Within PBEsol + harmonic transition-state theory on rescaled r2SCAN geometries and vibrations, N interstitial migration in cubic Mo3Si [Pm-3n, no. 223] (under 1 bar of N2, as if the solution stayed dilute and no compound formed) (remark: not checked against measurements) is found to have a log10 of the permeability in atoms/(m s) (100 °C) of -19.4, a log10 of the permeability in atoms/(m s) (400 °C) of -2.6 and a log10 of the permeability in atoms/(m s) (800 °C) of 5.2.
SiN(CH3)2* decomposition to N(CH3)2* + Si* on the mixed Si–Ti termination of Ti5Si3(0001) was studied in optB88-vdW//rev-vdW-DF2 (remark: the same calculation in rev-vdW-DF2 missed its lab check; the program warned about an electronic state), where its activation barrier from the adsorbed reactant equals 0.99 eV.
Within RPBE on rescaled r2SCAN geometries, one I atom captured by the Al monovacancy in cubic RhAl [Pm-3m, no. 221] (remark: not checked against measurements; the small cell strains the interstitial, raising its energy) is found to have a log10 of the vacancies per host atom needed to trap half of the I (100 °C) of -91.2, a log10 of the vacancies per host atom needed to trap half of the I (400 °C) of -50.5 and a log10 of the vacancies per host atom needed to trap half of the I (800 °C) of -31.6.
Within transition-state theory on r2SCAN+rVV10 with RPBE's prefactor, a single Cu adatom at a close-packed step of Ni(100) (remark: this method missed its lab check on barriers) is found to have a rate per path of hopping along the step's foot (25 °C) of 550000 s⁻¹, a rate per path of hopping along the step's foot (100 °C) of 1.3e+07 s⁻¹, a rate per path of hopping along the step's foot (250 °C) of 4.7e+08 s⁻¹ and a rate per path of hopping along the step's foot (400 °C) of 3.4e+09 s⁻¹.
Within r²SCAN, an O atom (bonded to 1 In and 2 Ga; 3.00 Å from the defect) at an O vacancy holding one H (charge -1; as H on metal; the missing O was bonded to 1 In, 1 Ga and 1 Zn; nearest metals Ga at 1.5 Å, Zn at 1.7 Å, In at 2.3 Å, Zn at 3.0 Å and Zn at 3.3 Å) in reduced-density amorphous InGaZnO4 (ρ = 5.24 g cm⁻³) (remark: not checked against measurements; a learned potential made the glass; it may ionize in a larger cell; metals trap two of the electrons, and in HSE06 such forms are almost never as stable as charge +1; without the cell's charged background, about 0.2 eV higher per unit of positive charge; with the core hole its sign may differ) is found to have an initial-state O 1s binding-energy shift (relative to its element's mean in the defect-free film) of 0.20 eV and an initial-state O 1s binding-energy shift (relative to the same atom without the defect) of -0.47 eV.
Within PBE0-D4//rev-vdW-DF2, gaseous Al2(C7H17N2O)2(Me)4 in the saturated vapor over solid Al2(C7H17N2O)2(Me)4 (C7H17N2O has SMILES CN(C)CC([O-])CN(C)C) (molecular crystal, space group P-1, 1 formula unit per primitive cell, hypothetical packing copied from the In analogue, an ordered model of a disordered crystal) (remark: the same calculation in rev-vdW-DF2 missed its lab check on differences between like compounds; melting and decomposition are ignored; this method overstates metal-organics' vapor pressures, on average over tenfold) is found to have a mole fraction (at the temperature where the vapor pressure is 1 Torr) of 1.
atomic Cu adsorbed on Al/Cu-terminated θ-CuAl2(101) was studied in optB88-vdW//rev-vdW-DF2 (remark: the same calculation in rev-vdW-DF2 missed its lab check), where its formation energy (against Cu(s)) equals 0.02 eV.
Within rev-vdW-DF2, the reaction Ni(C2H5)Cl* → NiCl* + C2H5* on Al-terminated NiAl(100) (remark: this method missed its lab check) is found to have an activation barrier from the adsorbed reactant of 0.51 eV.
Cd-substituted InSb (F-43m, 3.12% Cd occupancy on the In site, 4.5×10²⁰ cm⁻³) (periodic array of neutral dopants, at the undoped r2SCAN+rVV10 lattice, no spin-orbit coupling) was studied in TASK on r2SCAN geometries (remark: the same calculation in HSE06 missed its lab check), where its rise of the absorption edge equals 0.408 eV, its optical effective mass of the holes equals 0.365 m_e and its unscreened plasma energy equals 1.30 eV.
An interstitial Mg atom in tetragonal ordered In0.5Al0.5P [P-4m2, no. 115] was studied in r²SCAN, where its distance from the Mg atom to its nearest neighbour, P (charge +2) equals 2.43 Å.
The band of the bend of OH bonded to two Hf (the 4th highest in wavenumber of 5 such; one mode per cell) at the reacting site before the step O-H* + MoO2Cl2 → O-MoO2Cl* + HCl on amorphous HfO2 surface carrying 6.7 × 10¹⁴ OH/cm² (1.2 nm² cell) was studied in r2SCAN+rVV10 (remark: not checked against measurements; one small patch, and a learned potential made the glass), where its infrared intensity (per cell, field normal to the surface) equals 34 km/mol.
the reaction SiF3-OSn(OH)3 + H3PO4 (aqueous Si–O cleavage, Sn silicate cluster model) (3 further explicit waters, etchant at 1 mol/L, associative path) was studied in PBE0-D3(BJ)/SMD//B3LYP-D4 (remark: this method missed its lab check; the metal has fewer neighbors than in many solids, so may react far more easily than its film; the metal may hold too few waters; forms with a further bridge, which can be much lower, were left out), where its Gibbs energy barrier at 25 °C (largest rise from the reactants or any minimum reached first) equals 45.7 kJ/mol and its log10 of the Eyring rate per bond in s⁻¹ (25 °C, 1 mol/L of etchant) equals 4.8.
Within PBEsol, the Ir vacancy in hexagonal Al3Ir [P63/mmc, no. 194] (remark: the same calculation in r2SCAN missed its lab check on diffusion in compounds; a lower path may exist; may depend on the cell's size; may not be converged with the cell's size; the crystal distorts easily, so it may depend on the cell) is found to have a migration barrier (in the basal plane) of 2.91 eV, a saddle-point energy relative to the unreconstructed defect (in the basal plane) of 2.81 eV, a migration barrier (along c) of 2.92 eV, a migration barrier counted from the lowest metastable state on its path (along c) of 2.92 eV and a saddle-point energy relative to the unreconstructed defect (along c) of 2.81 eV.
Within r²SCAN, an In atom (bonded to 5 O; to 6 O without the defect; 2.35 Å from the defect) at an O vacancy holding one H (charge -1; as H on metal; the missing O was bonded to 2 In and 1 Ga; nearest metals Ga at 2.0 Å, In at 2.4 Å, In at 2.4 Å, Zn at 3.1 Å and Ga at 3.1 Å) in amorphous indium gallium zinc oxide with an atomic ratio of In:Ga:Zn = 2:1:3 (remark: such values missed their lab check, which had only other elements; a learned potential made the glass; it may ionize in a larger cell; metals trap two of the electrons, and in HSE06 such forms are almost never as stable as charge +1; includes a lasting rearrangement of the glass) is found to have a quadrupole coupling C_Q of ¹¹⁵In of -225 MHz and a field-gradient asymmetry η of 0.17.
Within r2SCAN+rVV10, a top Y atom (originally bonded to 5 O) carrying 2 CF3COO (the surface has 2 H on its O atoms) on bare bixbyite Y2O3(111) (1.94 nm² cell) (remark: a state may be metastable) is found to have a Bader charge of the Y atom of 2.16 e, a total Bader charge of the ligands of -1.75 e, an outward displacement of the Y atom of -0.01 Å, a length of the Y atom's shortest bond to the surface of 2.08 Å and a number of the Y atom's remaining bonds to the surface of 3.
a polar Pca2_1 ZrO2(001) slab between the Ti faces of two TiN(111) electrodes shorted together (8 cation planes thick, rock-salt TiN strained to fit the film, abrupt single-domain model, polarization counted from cubic fluorite) was studied in LDA on r2SCAN+rVV10 geometries (remark: the same calculation in HSE06 missed its lab check; a band edge is near the Fermi level in r2SCAN+rVV10, so carriers may spill into the film; electrons in the film probably pin an interface's barrier), where its electron barrier (interface that the polarization points toward) equals 0.26 eV.
an extra Bi atom in porous organosilicate glass (SiCOH) with two methyl groups to three Si (charge 0, mean over cells) was studied in r²SCAN (remark: the glass is a bond-switching model), where its Bader charge of Bi (at the transition state of migration) equals 0.07 e, its net spin moment (at the transition state of migration) equals 3 μB, its distance from Bi to its nearest atom (at the transition state of migration) equals 3.10 Å and its strain energy of the glass (at the transition state of migration) equals 0.08 eV.
Be in solid solution in orthorhombic TiSi [Pnma, no. 62] (rich limits set by the pure elements or spontaneous vacancies, ignoring other compounds) was studied in RPBE on r2SCAN geometries (remark: not checked against measurements), where its equilibrium activation energy of diffusion as an interstitial, from its most stable site (Ti-rich) equals 4.75 eV and its equilibrium activation energy of diffusion as an interstitial, from its most stable site (Si-rich) equals 3.27 eV.
Within r²SCAN, Pd in solid solution in hexagonal MoP [P-6m2, no. 187] (rich limits set by the pure elements or spontaneous vacancies, ignoring other compounds) (remark: this method missed its lab check; this route is in doubt) is found to have an equilibrium activation energy of diffusion by Mo vacancies, from its most stable site (Mo-rich) of 5.96 eV and an equilibrium activation energy of diffusion by Mo vacancies, from its most stable site (P-rich) of 4.55 eV.
B-site Cu in cubic BN (charge +1, spin 3/2, about Td symmetry, nucleus: Cu with 4 N at 1.80 Å, part of the defect and with the most spin) was studied in HSE06 (remark: transition-metal guests' couplings missed their lab check; much of the isotropic part may be the PAW potential's error; the orbital term is left out, and may be large), where its isotropic ⁶³Cu hyperfine coupling a equals -238 MHz.
Within HSE06, the F–Ca complex (F_{O}–Ca_{Al}) in corundum (Al2O3) (charge -1, spin 1/2, about C1 symmetry, nucleus: O with 4 Al at 1.86 to 1.99 Å, 1.88 Å from the atom with the most spin) (remark: this charge is never the stable one) is found to have an isotropic ¹⁷O hyperfine coupling a of -99.7 MHz, an axial ¹⁷O hyperfine coupling b (A∥ = a + 2b) of -6.06 MHz, a quadrupole coupling eQVzz/h of ¹⁷O of 2.08 MHz, a field-gradient asymmetry η of 0.42, a net spin on the atom (in its Voronoi cell) of 0.067 electrons and a net s spin on the atom (in its PAW sphere) of 0.010 electrons.
The reaction O(g) → O(surface) on initially bare Ag(100), after adsorbing 12.0 O per nm² (1.33 nm² cell) was studied in rev-vdW-DF2//r2SCAN+rVV10 (remark: r2SCAN+rVV10 missed its lab check; a rebuilt layer, which a real surface needn't reach), where its mean reaction energy (from zero up to this coverage) equals -3.55 eV.
Within r2SCAN-D4//rev-vdW-DF2, the sublimation Al2(C6H15OSi)4H2(s) → Al2(C6H15OSi)4H2(g) (C6H15OSi has SMILES CC(C)(C)[Si](C)(C)[O-]) (molecular crystal, space group Pbcn, 4 formula units per primitive cell) (remark: the same calculation in rev-vdW-DF2 missed its lab check on differences between like compounds) is found to have a static sublimation energy (no vibrations) of 137.2 kJ/mol, a sublimation enthalpy at 298 K (estimated as the static energy minus 2RT) of 132.2 kJ/mol and a D4 dispersion part of the static sublimation energy of 102.8 kJ/mol.
Within r2SCAN ΔSCF on r2SCAN+rVV10 geometries, a Ta atom (in C8H24N4Ta; bonded to 4 N, and to 2 O of the surface) of the adsorbed product of the step O-H* + Ta(NMe2)5 → O-Ta(NMe2)4* + HNMe2 on hydroxylated wurtzite ZnO(0001) (5.6 bridging OH/nm²) (coverage 0.92 per nm²) (remark: not checked against measurements; the slab has an unscreened polarization field; the product may have lower forms; less sure for a transition metal in a compound) is found to have a core-level Ta 4f7/2 binding-energy shift (relative to Ta bonded to 5 N in gaseous Ta(NMe2)5) of -1.83 eV, an initial-state part of the Ta 4f7/2 shift (relative to Ta bonded to 5 N in gaseous Ta(NMe2)5) of -1.01 eV and a final-state (screening) part of the Ta 4f7/2 shift (relative to Ta bonded to 5 N in gaseous Ta(NMe2)5) of -0.82 eV.
The vacancy–Te complex (V_{P}–Te_{P}) in cubic GaP (charge +2, atom: Ga with 2 P at 2.41 Å, 1 Ga at 2.80 Å and 1 Te at 2.82 Å, 1.8 Å from the defect) was studied in HSE06 ΔSCF on r2SCAN geometries (remark: such values missed their lab check, which had only other elements; one k-point can split like atoms by about 0.3 eV), where its core-level Ga 2p binding-energy shift (relative to the perfect crystal) equals 0.57 eV.
Within transition-state theory with Eckart tunneling on ωB97M-V//ωB97X-D3(BJ), the gas-phase silylation SiF4 + SiHCl3 → SiCl3SiF3 + HF (remark: not checked against measurements) is found to have a log10 of the reaction probability per collision (100 °C, high-pressure limit) of -47.8, a log10 of the reaction probability per collision (200 °C, high-pressure limit) of -38.7, a log10 of the reaction probability per collision (300 °C, high-pressure limit) of -32.8 and a log10 of the reaction probability per collision (400 °C, high-pressure limit) of -28.6.
Within PBEsol ΔSCF on HSE06 geometries, a C atom (bonded to 2 H at 1.09 to 1.10 Å and 2 Si at 1.91 to 1.97 Å; bonded to the added H; 1.3 Å into the amorphous SiO2 from the interface at the Si face (0001) of 4H-SiC) at interstitial H (charge -1; 1.5 Å into the amorphous SiO2 from the interface at the Si face (0001) of 4H-SiC) in a stack of nitrided SiO2 on the polar faces of 4H-SiC (remark: atoms' shifts narrowly missed their lab check; one small model of the interface; includes a wider rearrangement of the stack; atoms move off their sites; includes this model's interface dipole) is found to have a core-level C 1s binding-energy shift (relative to the mean line inside the 4H-SiC without the defect) of -0.24 eV, an initial-state part of the C 1s shift (relative to the mean line inside the 4H-SiC without the defect) of -0.84 eV and a final-state (screening) part of the C 1s shift (relative to the mean line inside the 4H-SiC without the defect) of 0.60 eV.
Within r2SCAN+rVV10, GaN(0001) with 75% of the surface Ga atoms terminated by OH and 25% by H2O, after adsorption of 1.9 HF/nm² (1.05 nm² cell) (remark: a rebuilt layer, which a real surface needn't reach; the polar slab has an unscreened field; the starting surface has a lower form) is found to have a mean Bader charge before the modification (lifted surface Ga bonded to 1 F of the added atoms) of 1.74 e, a mean Bader charge after the modification (lifted surface Ga bonded to 1 F of the added atoms) of 2.06 e, a mean length of the intact back bonds to N before the modification (lifted surface Ga bonded to 1 F of the added atoms) of 1.945 Å and a mean length of the intact back bonds to N after the modification (lifted surface Ga bonded to 1 F of the added atoms) of 2.070 Å.
Within r2SCAN molecular dynamics, one impact of a neutral 25 eV Ar atom on CH3-functionalized amorphous SiO2 (4.1 Si-CH3 per nm²) (incident along the normal, aimed at a point 0.1 Å from the middle of the widest gap between the top atoms, on a line that passes 1.83 Å from O 1.7 Å below the top and 1.53 Å from O 2.5 Å below the top, slab at 0 K, depths below the host's highest atom, negative above it) (remark: the total energy wasn't well conserved; one trajectory, not a mean; a learned potential made the glass) is found to have a kinetic energy of the projectile (at 38.8 fs) of 14.05 eV, a kinetic energy of the projectile (at 44.8 fs) of 7.23 eV, a kinetic energy of the projectile (at 127.3 fs) of 4.14 eV, a kinetic energy of the projectile (at 286.3 fs) of 1.65 eV, a kinetic energy of the projectile (at 467.8 fs) of 1.70 eV and a kinetic energy of the projectile (at 637.3 fs) of 1.23 eV.
The etch step F2(g) → 2 F (each on 1 Si) (F2 breaking its F-F bond) on bare Si(111), with adatoms and rest atoms (2×2) (1.54 nm² cell) was studied in r2SCAN+rVV10 (remark: not checked against measurements; a spin crossing wasn't calculated; no saddle was found), where its activation barrier (from the start of the path) equals 0.00 eV.
A Ga atom (bonded to 4 O; 2.70 Å from the defect) at an O vacancy with one H 2.9 Å away (charge -1; as H on metal; the missing O was bonded to 3 Ga; the metals nearest to the vacant site are Ga at 1.6 Å, Ga at 1.6 Å, Ga at 2.1 Å, Ga at 3.4 Å and Ga at 3.4 Å) in amorphous Ga-Zn oxide (Ga:Zn = 5:1) was studied in HSE06 on r2SCAN geometries (remark: such values missed their lab check; a learned potential made the glass; metals trap two of the electrons; the sign means little, as η is near 1), where its quadrupole coupling C_Q of ⁷¹Ga equals -29.4 MHz.
An isolated [2-1-10] nanowire with a diameter of 0.47 nm, made of trigonal Ta2N [P-3m1, no. 164] (4 atoms per repeat, as Ta2N2, 300 K, current along the wire) was studied in RPBE on rescaled r2SCAN geometries (remark: not checked against measurements), where its ballistic conductance (Fermi level shifted by -0.2 eV) equals 2.01 G₀, its ballistic conductance (Fermi level shifted by -0.1 eV) equals 1.87 G₀, its ballistic conductance (Fermi level shifted by +0.1 eV) equals 0.945 G₀ and its ballistic conductance (Fermi level shifted by +0.2 eV) equals 1.20 G₀.